DFT results

| Compound | System | Functional | Quadrupole coupling eQVzz/h of ⁶⁹Ga [MHz] | Net spin on the atom (in its Voronoi cell) [electrons] |
|---|---|---|---|---|
| hexagonal GaN | B–N complex ($\mathrm{B_{Ga}}$–$\mathrm{N_{i}}$), charge +2, spin 1/2, about Cs symmetry, nucleus: Ga with 4 N at 1.91 to 2.00 Å, 2.78 Å from the atom with the most spin, mean of 4 alike | DD-PBE0 on HSE06 geometries | 31.4 | 0.022 |